CdHgZn2S4 in No. 156
functional: PW91
formation energy: -0.57 eV/atom

InC in No. 225
functional: SevenNet-l3i5 (machine-learned potential)
bulk modulus: 125 GPa